{"formula": "trigonal LiCuClBr", "sg": "P3m1, trigonal", "case": "(11-20) face, film thickness 7.8 Å", "xc": "r²SCAN+D3(BJ)", "remark": "doubtful: it includes the strain energy of another functional's geometry", "surface energy [J/m2]": 0.24}
{"formula": "cubic Ag (silver)", "sg": "Fm-3m, cubic", "case": "(111) face, film thickness 12.0 Å", "xc": "DFT-PBE", "surface energy [J/m2]": 0.77, "expt.": "Ag (Fm-3m): mean surface energy 1.14 J/m²"}
{"formula": "Mg4GaBi", "sg": "R-3m", "case": "(11-20) surface, 4.7 Å film", "xc": "DFT-PBEsol", "surface energy [J/m2]": 0.59}
{"formula": "Ge7C", "sg": "Cm", "case": "(010) surface, 5.7 Å film", "xc": "PBE+D3", "remark": "doubtful: it includes the strain energy of another functional's geometry", "surface energy [J/m2]": 0.93}
{"formula": "B1 magnesium oxide", "case": "(001) face, film thickness 4.3 Å", "xc": "PET-OMAD-S (machine-learned potential)", "surface energy [J/m2]": 0.99, "expt.": "surface energy 1.2 J/m² ((001) face, extrapolated to 0 K)"}
{"formula": "tetragonal PtAl", "sg": "P4/mmm, tetragonal", "case": "(110) face, film thickness 9.1 Å", "xc": "DFT-PBEsol", "remark": "doubtful: it includes the strain energy of another functional's geometry", "surface energy [J/m2]": 1.11}
{"formula": "tetragonal TaRuNiAl", "sg": "P4mm, tetragonal", "case": "(110) face, film thickness 4.3 Å", "xc": "DFT-PBEsol", "remark": "doubtful: it includes the strain energy of another functional's geometry", "surface energy [J/m2]": 2.09}
{"formula": "monoclinic Ge₂Sb₂Se₅", "sg": "Cm, monoclinic", "case": "(010) face, film thickness 8.4 Å", "xc": "DFT (LDA)", "surface energy [J/m2]": 0.33}